{"compound": "polar orthorhombic (Pca21) ZrO2 with Ga on 6.25% of the cation sites and compensating vacancies on 1.56% of the O sites", "system": "(111) film, equibiaxial strain 0%, one SQS realization (Zr30Ga2O63), lowest unconstrained path found for polarization switching in 32 f.u.", "method": "r²SCAN", "remark": "not checked against measurements", "ferroelectric switching barrier [meV per formula unit]": 21.3}
{"compound": "Sb diffusion along the Σ11 (113)[1-10] symmetric tilt grain boundary in fcc Ir", "method": "r²SCAN", "remark": "this method missed its lab check", "Em of the substitutional Sb–Ir vacancy pair along [1-10] [eV]": 1.92, "Em of the substitutional Sb–Ir vacancy pair along [33-2] [eV]": 3.08}
{"compound": "an extra Mg atom in hydrogenated amorphous silicon carbonitride (SiCN:H) with 21% H", "system": "charge +2, Fermi level at mid-gap, mean over cells' lowest sites", "method": "r²SCAN+rVV10 on r²SCAN geometries", "remark": "not checked against measurements; the glass is a bond-switching model; the guest binds to a flaw of the glass in some cells", "E_sol (ref. bulk Mg) [eV]": -0.43, "solution energy (atomic Mg reference) [eV]": -2.25}
{"compound": "amorphous In-Ga oxide (In:Ga = 1:2)", "system": "O atom (bonded to 2 In and 1 Ga; 3.79 Å from the defect) at an O vacancy holding one H (charge +1; as H on metal; the missing O was bonded to 3 Ga; nearest metals Ga at 1.6 Å, Ga at 2.8 Å, Ga at 2.9 Å, In at 3.1 Å and Ga at 3.5 Å)", "method": "LAK on r²SCAN geometries", "remark": "such values missed their lab check; a learned potential made the glass", "¹⁷O quadrupolar coupling constant C_Q [MHz]": 5.26}
{"compound": "short-circuited Ru(0001)/Pca2_1-HfO2(111)/Ru(0001) heterostructure", "system": "6 cation planes thick, hcp Ru strained to fit the film, abrupt single-domain model, polarization counted from cubic fluorite, with 1/2 N added for each outermost cation at its top interface, polarized toward the top interface", "method": "RPBE on r²SCAN+rVV10 geometries", "remark": "not checked against measurements", "top-interface CBO shift from the stoichiometric-interface value [eV]": 0.19}
{"compound": "zinc-blende SiGe", "space_group": "F-43m", "system": "Ir on Si's site, an ordered alloy, charge 0, spin 1/2, about C3v symmetry, nucleus: Si with 4 Ge at 2.40 Å, 7.93 Å from the atom with the most spin, mean of 3 alike", "method": "PBEsol on HSE06 geometries", "remark": "rough, as it's sensitive to the k-mesh; the isotropic part lacks core polarization", "isotropic hyperfine constant a(²⁹Si) [MHz]": -3.30, "silicon-29 dipolar hyperfine coupling constant (A∥ − A_iso)/2 [MHz]": -1.24}
{"compound": "Zr on Si's site near the interface of orthorhombic Hf0.5Zr0.5O2(100) on amorphous SiO2", "system": "1.1 Å into the amorphous SiO2 from interface 1, at a site bonded to 4 O", "method": "HSE", "remark": "one site in one model", "net spin polarization N↑ − N↓ in charge state +2 [Bohr magnetons]": 0.00, "nearest-neighbor distance of the Zr atom, to O, charge state +2 [angstrom]": 1.803, "atomic charge of Zr in the intrinsic atomic orbital basis, charge state +2 [e]": 1.66}
{"compound": "quartz (O2Si)", "space_group": "P3221, trigonal", "system": "Tc_{Si} center, charge 0, spin 1/2, about C2 symmetry, nucleus: Tc with 4 O at 1.85 to 1.86 Å, part of the defect and with the most spin", "method": "PBEsol on HSE06 geometries", "remark": "transition-metal guests' couplings missed their lab check; the ground state is unsure; the orbital term is left out, and may be large", "A_iso(⁹⁹Tc) [MHz]": -330, "⁹⁹Tc dipolar hyperfine constant b (A∥ = a + 2b) [MHz]": -129}